Simulation summary

AlGaBeSe4 (I-4, #82) was studied in hybrid DFT (HSE06), where its unit-cell edge length a equals 5.431 Å and its cell parameter along the c axis equals 10.68 Å. The Al_{Hg} defect in Zn2HgSSe2 (P3m1, #156) (substituted fraction x = 1/4) was studied in DFT (r2SCAN), where its unit-cell edge length a equals 4.015 Å, its cell parameter along the c axis equals 10.09 Å, its ⟨d_NN⟩ (dopant site, 4-fold coordination) equals 2.410 Å and its atomic volume change ΔΩ/Ω_0 equals -0.891 %. Bi3In3Se8 (R-3m, #166) was studied in DFT (r2SCAN), where its unit-cell edge length a equals 8.509 Å and its cell parameter along the c axis equals 20.44 Å. Within DFT (r2SCAN), the Ge_{In} defect in InLa3O (R-3m, #166) (substituted fraction x = 1/7) is found to have a unit-cell edge length a of 7.166 Å, a cell parameter along the c axis of 8.778 Å, a ⟨d_NN⟩ (dopant site, 12-fold coordination) of 3.532 Å and an atomic volume change ΔΩ/Ω_0 of -1.036 %. Within DFT (PBEsol), the Cu_{Ni} defect in Cu3Au-type SnNi3 (substituted fraction x = 1/24) is found to have a unit-cell edge length a of 3.682 Å, a ⟨d_NN⟩ (dopant site, 12-fold coordination) of 2.613 Å and an atomic volume change ΔΩ/Ω_0 of 0.326 %. The Nb_{W} defect (next to 6 S) in Mo2W2S5Te3 (P3m1, #156) (substituted fraction x = 1/6) was studied in r²SCAN+rVV10, where its unit-cell edge length a equals 3.320 Å, its cell parameter along the c axis equals 25.94 Å, its ⟨d_NN⟩ (dopant site, 6-fold coordination) equals 2.481 Å and its atomic volume change ΔΩ/Ω_0 equals 0.417 %. AlIn2ScO6 (C2/m, #12) was studied in hybrid DFT (HSE06), where its unit-cell edge length a equals 9.264 Å, its b-axis length equals 5.454 Å and its cell parameter along the c axis equals 5.163 Å. Within DFT (r2SCAN), the Te_{Si} defect in 3C-SiC (F-43m, #216) (substituted fraction x = 1/16) is found to have a unit-cell edge length a of 4.395 Å, a ⟨d_NN⟩ (dopant site, 4-fold coordination) of 2.088 Å and an atomic volume change ΔΩ/Ω_0 of 2.718 %.